Simulation summary

1. GaOF [P41212]: r²SCAN field gradient Vzz (Ga) -9.60 ×10²¹ V/m², field gradient's asymmetry (Ga) 0.94, quadrupole coupling size (Ga) 39.7 MHz, highest NQR line (Ga) 22.6 MHz, field gradient Vzz (O) -10.8 ×10²¹ V/m², field gradient's asymmetry (O) 0.15